DFT results

Formula; Case; Functional; Remark; Result
interstitial C near the interface of SiO2 on 4H-SiC(1-100); 6.2 Å into the 4H-SiC from interface 2, bonded to 1 C + 2 Si at charge +2, bonded to 4 Si at charge -2; DFT-r2SCAN; "one site in one model; the same calculation in HSE06 missed its lab check"; "Fermi level above the 4H-SiC VBM at which charge states +2 and +1 have equal formation energy 0.45 eV; Fermi level above the 4H-SiC VBM at which charge states +1 and 0 have equal formation energy 1.12 eV"
oxygen-vacancy complex with 2 hydrogen atoms near the interface of Al₂O₃-capped 4H-SiC(0001); 0.8 Å into the amorphous Al₂O₃ from interface 1, the Si face (0001) of 4H-SiC against Al₂O₃; HISS; "one site in one model; a metastable level in HSE06; the passivant doesn't stay bonded at the defect; the same calculation in HSE06 missed its lab check"; Fermi level above the 4H-SiC VBM at which charge states +4 and +3 have equal formation energy 1.10 eV